Computed values

r²SCAN+U gives NiSnF6 (space group R-3) an average frequency weighted by the Ni partial VDOS of 233 cm-1, an average frequency weighted by the Sn partial VDOS of 223 cm-1 and an average frequency weighted by the F partial VDOS of 316 cm-1. r²SCAN+U predicts that CuCrSbO6 (space group P42nm) has a phonon band center of 395 cm-1, an equivalent Debye temperature for the first phonon frequency moment of 758 K, a largest phonon DOS gap of 6 cm-1, a ZPVE of 73.5 meV atom⁻¹ and a specific heat capacity at constant volume cV (T = 298 K) of 0.493 J g⁻¹ K⁻¹. DFT (r2SCAN) predicts that La3GaOS5 (space group Pnma, orthorhombic) has an average frequency weighted by the La partial VDOS of 115 cm-1, an average frequency weighted by the Ga partial VDOS of 182 cm-1, an average frequency weighted by the O partial VDOS of 333 cm-1 and an average frequency weighted by the S partial VDOS of 226 cm-1. DFT (r2SCAN) predicts that Ca2AuN (space group Cmcm, orthorhombic) has a phonon band center of 205 cm-1, an equivalent Debye temperature for the first phonon frequency moment of 393 K, a largest phonon DOS gap of 0 cm-1, a ZPVE of 38.1 meV atom⁻¹ and a specific heat capacity at constant volume cV (T = 298 K) of 0.309 J g⁻¹ K⁻¹. DFT (r2SCAN) predicts that Ag2Cr2SnS6 (space group C2/m, monoclinic) has an average frequency weighted by the Ag partial VDOS of 80 cm-1, an average frequency weighted by the Cr partial VDOS of 236 cm-1, an average frequency weighted by the Sn partial VDOS of 139 cm-1 and an average frequency weighted by the S partial VDOS of 269 cm-1. r²SCAN+U predicts that Rb2MnO3 (space group Cmcm, orthorhombic) has an average frequency weighted by the Rb partial VDOS of 92 cm-1, an average frequency weighted by the Mn partial VDOS of 321 cm-1 and an average frequency weighted by the O partial VDOS of 376 cm-1. r²SCAN+rVV10 predicts that CrMoSe2S2 (space group P-6m2, hexagonal) has an average frequency weighted by the Cr partial VDOS of 261 cm-1, an average frequency weighted by the Mo partial VDOS of 238 cm-1, an average frequency weighted by the Se partial VDOS of 165 cm-1 and an average frequency weighted by the S partial VDOS of 313 cm-1. r²SCAN+rVV10 gives Cs2Mn3Se4 (space group Ibam, orthorhombic) an average frequency weighted by the Cs partial VDOS of 59 cm-1, an average frequency weighted by the Mn partial VDOS of 169 cm-1 and an average frequency weighted by the Se partial VDOS of 132 cm-1.